[hybrid DFT (HSE06)] 10H-carborundum [No. 156]: static dielectric constant = 9.7; vs measured: SiC (phase not stated): static permittivity = 10.03
[DFT (r2SCAN)] FeGa [R-3m], (10-10) surface: electron work function = 4.51 eV
[hybrid DFT (HSE06)] Tl2Se2S [Cmc21]: calculated electronic band gap = 0.82 eV
[DFT (r2SCAN)] (112)-oriented CrNi6Cu surface [No. 123]: electron work function = 4.87 eV